With HSE06 on r2SCAN+rVV10 geometries, we obtain for an AlTe monolayer with the GaSe structure on polar monolayer In<sub>2</sub>S<sub>3</sub> with the α-In<sub>2</sub>Se<sub>3</sub> structure (1×1 on 1×1 cells, the polar layer strained to fit, the polar layer's dipole towards GaSe-type AlTe, which lies on its fourfold side) (remark: not checked against measurements) a valence band offset (GaSe-type AlTe's edge minus the polar layer's) of 0.357 eV, a valence band edge of GaSe-type AlTe relative to the vacuum below the polar layer of -7.389 eV, a conduction band offset (GaSe-type AlTe's edge minus the polar layer's) of 0.921 eV and a conduction band edge of GaSe-type AlTe relative to the vacuum below the polar layer of -5.104 eV.
Calculations on monolayer boron phosphide on a polar monolayer of CuInP2Se6 (2×2 on 1×1 cells, the polar layer strained to fit, the polar layer's dipole away from boron phosphide, which lies on its side without the Cu) with rev-vdW-DF2 with spin-orbit coupling (remark: not checked against measurements) yield a valence band offset (boron phosphide's edge minus the polar layer's) of 0.337 eV, a valence band edge of boron phosphide relative to the vacuum below the polar layer of -5.133 eV, a conduction band offset (boron phosphide's edge minus the polar layer's) of 0.447 eV and a conduction band edge of boron phosphide relative to the vacuum below the polar layer of -4.202 eV.
With rev-vdW-DF2, we obtain for monolayer boron phosphide on a polar monolayer of α-In2Se3-type Ga2Se3 (2×2 on √3×√3 cells, rotated by 30°, the polar layer strained to fit, the polar layer's dipole away from boron phosphide, which lies on its sixfold side) (remark: not checked against measurements) a valence band offset (boron phosphide's edge minus the polar layer's) of 0.335 eV, a valence band edge of boron phosphide relative to the vacuum below the polar layer of -4.472 eV, a conduction band offset (boron phosphide's edge minus the polar layer's) of 0.795 eV and a conduction band edge of boron phosphide relative to the vacuum below the polar layer of -3.043 eV.
With optB86b-vdW, we obtain for monolayer H-MoTe2 on a polar monolayer of CuBiP2S6 (√3×√3 on 1×1 cells, rotated by 30°, the polar layer strained to fit, the polar layer's dipole towards H-MoTe2, which lies on its side with the Cu) (remark: not checked against measurements) a valence band offset (H-MoTe2's edge minus the polar layer's) of 0.865 eV, a valence band edge of H-MoTe2 relative to the vacuum below the polar layer of -5.382 eV, a conduction band offset (H-MoTe2's edge minus the polar layer's) of -0.015 eV and a conduction band edge of H-MoTe2 relative to the vacuum below the polar layer of -4.222 eV.